First-principles data

Crystal & Case & Functional & Remark & Result \\
\hline
amorphous phase of WO3 & reaction W-O + HCl → W-Cl + H-O of one molecule with one W-O bond, attack at the W of one WO6 unit, 1.93 Å bond taken as typical, leaving O shared by 2 W with a bridging angle of 109° & PBE0-D3(BJ) on r2SCAN+rVV10 geometries & not checked against measurements; a learned potential made the glass; its cells are open ones, with large voids; the search is unsure in glasses with a metal & encounter complex energy relative to the infinitely separated molecule and glass -0.47 eV \\
Si(100)-(2×1), with one Cl on each dimer atom & etch step Cl2(g) → Cl (held as an anion, near the surface but with no covalent bond to it) + Cl (on the site's own Si and its neighbour Si), with the surface's Si-Si (the named bond) parted (the first reaction of Cl2 near the Si-Si dimer bond of (*Si)2(*SiCl)SiCl; biaxially strained by -2%), 1.14 nm² cell & r2SCAN+rVV10 & - & outward dipole moment of the cell at the TS relative to the unreacted surface -0.10 e Å; Hirshfeld charge at the saddle point on the Si atom taking part in the reaction 0.11 e; out-of-plane dipole change per cell with the reaction products still adsorbed (relative to the surface before reaction, positive outwards) -0.76 e Å \\
ferroelectric orthorhombic (Pca2_1) Hf0.5Zr0.5O2(111) sandwiched between short-circuited Pt(111) electrodes & 6 cation planes thick, ordered alloy, fcc Pt strained to fit the film, abrupt single-domain model, polarization counted from cubic fluorite, with 1/2 N added for each outermost cation at its top interface, polarized toward the top interface, at the interface that the polarization points away from & r2SCAN+rVV10 & not checked against measurements; an electrode reconstructed & N_contacts/A for Zr(film)–Pt(electrode) 8.8 per nm²; d_min(Zr_film–Pt_electrode) 3.08 Å; average contact length d_avg from zirconium in the film to platinum in the electrode 3.33 Å \\
Ge(100)-(2×1), with one H on each dimer atom & etch step (*Ge)GeF3 + HF(g) + NH3(g) → *GeH + GeF4(g) + NH3(g) (HF breaking the last Ge-Ge back bond, with NH3 as the proton's relay; once the site has reacted with 2 HF), 1.28 nm² cell & rev-vdW-DF2//r2SCAN+rVV10 & not checked against measurements; may include the relief of strain in an etched pit & ΔE_rxn with reactants and products at infinite separation 0.58 eV; ΔE (separated reactants → adsorbed products) 0.06 eV; desorption energy E_des of both gas-phase products 0.52 eV \\